compound & symmetry & system & functional & remark & result \\
\hline
slab of orthorhombic Hf0.5Zr0.5O2 between the (001) faces of two tungsten electrodes, with a further 6.0 O atoms per square nanometre & - & W atom (bonded to 2 O at 2.08 to 2.09 Å and 7 W at 2.66 to 3.47 Å; 2.8 Å from the defect's centre; in the electrode's outer plane that the polarization points towards) at F on O's site (2.4 Å into the orthorhombic Hf0.5Zr0.5O2 from the electrode's outer plane that the polarization points towards) in a stack & PBEsol ΔSCF on r2SCAN geometries & atoms' shifts narrowly missed their lab check; one small model of the interface; the stack has a lower, rebuilt form & W 4f7/2 CEBE (zero at EF, scale calibrated to one measured line) 31.49 eV; W 4f core-electron binding energy (CEBE) minus its mean inside the electrode without the defect 0.44 eV; W 4f initial-state shift with respect to the average binding energy in the electrode interior of the defect-free stack 0.70 eV; final-state (FS) part of the tungsten 4f photoemission shift from the average line inside the electrode before the defect is introduced -0.26 eV \\
Ti(CH3)Cl3 adsorbed on Al-terminated γ-TiAl(110) precovered with 6.6 C2H5 per nm² & - & 1.37 nm² cell & rev-vdW-DF2 & the surface itself rearranges; an adsorbed state may be short-lived; may include a further rebuilding of the surface & Ti-C bond length of the adsorbed species 2.05 Å; C-H bond length of the adsorbed species 1.10 Å; r_max(Ti–Cl), adsorbate-internal bonds 2.21 Å \\
w-aluminium nitride & - & hafnium substitutional on aluminum neighboring a scandium substitutional on aluminum, charge -1, spin 1, about Cs symmetry, nucleus: Al with 4 N at 1.88 to 1.90 Å, 5.39 Å from the atom with the most spin, mean of 2 alike & r2SCAN on HSE06 geometries & - & ²⁷Al CQ 1.88 MHz; spin density integrated over the atom's Voronoi cell 0.003 electrons \\
Ge(100)-(2×1), with one H on each dimer atom, after adsorbing 18.8 O per nm² & - & removal of one surface atom as GeO(g), 1.28 nm² cell & r2SCAN+rVV10 & not checked against measurements; a rebuilt layer, which a real surface needn't reach; an upper bound & energy of removal at the most favourable site found, using surface ligands where any are needed 4.02 eV \\
zinc-blende gallium monoarsenide & - & iridium substitutional on gallium, charge 0, spin 1, about Cs symmetry, nucleus: Ga with 4 As at 2.45 to 2.49 Å, 3.99 Å from the atom with the most spin, mean of 2 alike & r2SCAN on HSE06 geometries & the ground state is unsure; the isotropic part lacks core polarization; in a test radical the isotropic part was over 25% off the all-electron value & A_iso(⁶⁹Ga) 41.5 MHz; anisotropic part (A∥ − a_iso)/2 of the ⁶⁹Ga hyperfine interaction 2.33 MHz \\
HfO2(001) (monoclinic, hydroxylated, bridging OH at 7.6 nm⁻²) & - & Zr atom (in C9H17N2Zr; bonded to H, 2 N and 6 C, and to 3 O of the surface) of the adsorbed product of the step O-H* + ZrCp(NMe2)3 → O-Zr(C5H5)(NMe2)2* + HNMe2, coverage 0.95 per nm² & r2SCAN ΔSCF on r2SCAN+rVV10 geometries & not checked against measurements; the product may have lower forms; less sure for a transition metal in a compound & zirconium 3d5/2 core-level binding-energy shift relative to gas-phase CpZr(NMe2)3 Zr bonded to 3 N and 5 C 1.02 eV; initial-state part of the Zr 3d5/2 shift (relative to Zr bonded to 3 N and 5 C in gaseous ZrCp(NMe2)3) 2.02 eV; final-state (screening) part of the Zr 3d5/2 shift (relative to Zr bonded to 3 N and 5 C in gaseous ZrCp(NMe2)3) -1.00 eV \\
baddeleyite (zirconium(IV) oxide) & - & scandium substitutional on zirconium & r2SCAN with HSE06 band edges & a further charge may be stable; this method missed its lab check & most positive stable charge state 1 e; lowest stable net charge -1 e \\
α-cristobalite SiO2(101) surface with 4.9 single silanol groups per nm² & - & band of the bend of OH bonded to Si (mixed with the Si-O stretch of OH bonded to Si; motion of the slab's own bonds; one mode per cell) at the reacting site before the step O-SiMe3* + ZrCp(NMe2)3 → O-Zr(C5H5)(NMe2)2* + SiMe3(NMe2) (earlier: SiMe3(NMe2) binds at O-H and loses NMe2 as HNMe2), 1.6 nm² cell & rev-vdW-DF2 & not checked against measurements & absolute IR intensity A per cell (E-field perpendicular to the surface) 4.7 km/mol \\
the aqueous conversion of [Fe(C6H4O2)(OH)(H2O)2]⁻ (distorted trigonal bipyramidal, quintet, ligand bound by 2 phenolic O) to [Fe(C6H4O2)(OH)(H2O)]⁻ (tetrahedral, quintet, ligand bound by 2 phenolic O) & - & balanced by liquid water; ligand, in any protonation state: catecholate & PBE0-D3(BJ)/SMD//B3LYP-D4 with no outer waters & not checked against measurements & standard free energy change ΔG° at 25 °C -4.9 kJ/mol \\
O dangling bond (backed by one Si) near the interface of SiO2 on 3C-SiC(001) & - & 3.6 Å into the amorphous SiO2 from interface 1, Fermi level at the VBM of 3C-SiC, against H2 molecules & DFT-HSE06 & one site in one model; its depth differs with its charge; not checked against measurements & ΔEf (q = -1) from the H-terminated site 4.56 eV \\
bare RuAl(110) & - & ordered monolayer of the alkyne C12H5F17 (R-C≡CH → RCC* + ½ H2, R = 1H,1H,2H,2H-perfluorodecyl) & r2SCAN+rVV10 on rev-vdW-DF2 geometries & not checked against measurements; r2SCAN+rVV10's magnetism here may be an artefact; a small difference, which magnifies errors & ΔE per added molecule (2.28 → 2.66 molecules/nm², ΔE < 0 favorable) -4.9 eV; ΔE per added molecule (2.66 → 3.19 molecules/nm², ΔE < 0 favorable) -2.6 eV \\
an extra Ga atom in amorphous LaAlO3 & - & charge +3, Fermi level at mid-gap, mean over cells' lowest sites & PBEsol on r2SCAN geometries & not checked against measurements; a learned potential made the glass; the glass settled further in some cells & solution energy relative to bulk Ga -0.02 eV; solution energy referenced to the isolated Ga atom -3.09 eV \\
oxygen-deficient Hf0.5Zr0.5O2 in the antipolar Pbca phase, with 1.56% of oxygen sites empty and no charge compensation & - & clamped to the polar phase's (111) plane at -2% biaxial strain, in its own lowest orientation, one quasi-random Hf16Zr16O63 cell & r2SCAN+rVV10 & - & average AIM (Bader) charge of Hf 2.73 e; average AIM (Bader) charge of Zr 2.61 e; average AIM (Bader) charge of O -1.35 e \\
BiSbTe3 & P2/m & copper in an interstitial position, an ordered alloy & DD-RSH-CAM & a lower state may be missing; this method missed its lab check & most positive stable charge state 1 e; lowest stable net charge 0.00 e \\
one W adatom on the Cu(110) surface biaxially compressed by 1.5% & - & - & r2SCAN+rVV10 & - & dTS(ad–Cu), shortest, lowest-barrier hop 2.43 Å; zTS − z_top(clean) for the lowest-barrier hop 1.07 Å; net atomic charge from Bader analysis at the saddle of the easiest hop 0.31 e; magnitude of the Hirshfeld atomic spin population N↑ − N↓ of the adatom at the easiest hop's saddle point 2.40 Bohr magnetons \\
hafnium zirconate (HfZrO4) & Pc & aluminum substitutional on hafnium neighboring a titanium substitutional on hafnium, polar orthorhombic phase, Hf and Zr in alternate (001) planes, charge -2, spin 1/2, about C1 symmetry, nucleus: O with 1 Hf at 2.00 Å, 1 Zr at 2.10 Å and 1 Ti at 2.13 Å, 2.13 Å from the atom with the most spin & r2SCAN on HSE06 geometries & in a test radical the isotropic part was over 25% off the all-electron value & isotropic ¹⁷O hyperfine constant A_iso -2.14 MHz; ¹⁷O dipolar hyperfine coupling T (A∥ = a_iso + 2T) -1.91 MHz \\
elemental tantalum (Ta) & Im-3m & argon in an interstitial position, under 1 bar of Ar, if no compound forms & RPBE on rescaled r2SCAN geometries & not checked against measurements & log₁₀ ceq (dissolved Ar atoms per host atom, T = 100 °C) -130.6; log₁₀ ceq (dissolved Ar atoms per host atom, T = 400 °C) -75.3; log₁₀ ceq (dissolved Ar atoms per host atom, T = 800 °C) -49.6 \\
amorphous multicomponent oxide with In, Ga and Zn cations in a mole ratio of 1:1:4 & - & Ga atom (bonded to 4 O; 2.35 Å from the defect) at interstitial H (charge -1; as a hydroxyl; nearest metals Ga at 2.4 Å, Ga at 2.6 Å, Ga at 2.6 Å, Zn at 2.7 Å and Zn at 2.8 Å) & HSE06 on r2SCAN geometries & such values missed their lab check; a learned potential made the glass; it may ionize in a larger cell; metals trap two of the electrons, and in HSE06 such forms are almost never as stable as charge +1; includes a lasting rearrangement of the glass & ⁷¹Ga C_Q -9.0 MHz \\
amorphous In-Ga-Zn oxide (In:Ga:Zn = 2:1:1) & - & O atom (bonded to 1 In, 1 Ga and 2 Zn; 3.26 Å from the defect) at an O vacancy with one H 2.6 Å away (charge -1; as H on metal; the missing O was bonded to 2 In and 2 Zn; the metals nearest to the vacant site are Zn at 1.6 Å, In at 1.9 Å, In at 2.1 Å, Zn at 2.5 Å and Zn at 3.5 Å) & LAK on r2SCAN geometries & such values missed their lab check; a learned potential made the glass; metals trap two of the electrons, and in HSE06 such forms are almost never as stable as charge +1 & C_Q(¹⁷O) -1.35 MHz \\
clean GaSb(110) & - & reaction AsH3(g) → AsH2* + H* (dissociative adsorption; AsH2 goes to the Ga atom and H to the Sb atom) at two bonded surface atoms (bare Ga and bare Sb), 1.58 nm² cell & transition-state theory on rev-vdW-DF2//r2SCAN+rVV10 & r2SCAN+rVV10 missed its lab check on barriers & log10 of the number of barrier crossings per second per free site from the gas at 1 Torr, 400 °C -1.0; log10 of the number of barrier crossings per second per free site from the gas at 1 Torr, 550 °C -0.2; log10 of the number of barrier crossings per second per free site from the gas at 1 Torr, 700 °C 0.3; log10 k_ads→TS (k in s⁻¹) at 400 °C 6.0; log10 k_ads→TS (k in s⁻¹) at 550 °C 7.2; log10 k_ads→TS (k in s⁻¹) at 700 °C 8.0 \\
gas-phase dissociative electron attachment e⁻ + Ti(NCO)(NMe2)3 → Ti(NCO)(NMe2)2 + NMe2⁻ & - & - & r2SCAN-D4//ωB97X-D3(BJ) & not checked against measurements & thermochemical threshold at 0 K 2.98 eV \\
the reaction CH2NC* → CH2* + CN* on Si-terminated Mo5Si3(110) & - & - & r2SCAN+rVV10//rev-vdW-DF2 & the same calculation in rev-vdW-DF2 missed its lab check & ETS − EIS, with the adsorbed reactant as initial state 1.13 eV \\
phosphorus ingress at the Al/Sc-terminated (111) face of Al3Sc & - & 1.1 P atoms/nm², from its most stable site up to 2.15 Å deep to that 2.15 to 4.3 Å deep & rev-vdW-DF2 & not checked against measurements; a host atom moved far off its site; metastable, as a structure with a displaced host atom lies over 1 eV lower; the saddle leads to a state with a displaced host atom; not the effective barrier, as the route passes a lower minimum that would trap the atom & ETS − EIS without zero-point energy 1.10 eV \\
a-InZnO (In:Zn = 1:3) & - & O atom (bonded to 4 Zn; 3.33 Å from the defect) at an O vacancy with one H 3.9 Å away (charge -1; as H on metal; the missing O was bonded to 1 In and 3 Zn; the metals nearest to the vacant site are Zn at 1.5 Å, Zn at 1.7 Å, Zn at 1.8 Å, Zn at 2.6 Å and Zn at 2.9 Å) & DFT-r2SCAN & such values missed their lab check; a learned potential made the glass; metals trap two of the electrons, and in HSE06 such forms are almost never as stable as charge +1 & C_Q(¹⁷O) -1.76 MHz; asymmetry parameter η of the electric field gradient tensor 0.74 \\